TiCr5Ga2 (P-4m2) was studied in MACE-MPA-0 (machine-learned potential), where its compression modulus equals 175 GPa. Within r²SCAN, PtPd2 (I4/mmm) is found to have a θ$_{D}$ from the mean sound velocity of 251.0 K. PtF3 (R-3c) was studied in HSEsol (remark: doubtful: it relaxed to a cell whose proportions differ from the given one's by over 8%), where its calculated E$_{g}$ equals 0.0 eV. Ag$_{2}$HgGeSe$_{4}$ (I-42m, #121) was studied in HSE, where its calculated minimum direct band gap equals 0.540 eV and its hole effective mass (harmonic mean over directions) equals 0.175 m₀.